Calculated properties

crystal  system  method  q_Bader(ads) [e]  work function change upon adsorption, ΔΦ [eV]  highest harmonic wavenumber of the adsorbate [cm^-1]
CH₃CH₂I adsorbed on Ru(0001) precovered with 2.9 tmm per nm²  1.02 nm² cell, tmm: trimethylenemethane  rev-vdW-DF2  0.02  -0.13  3069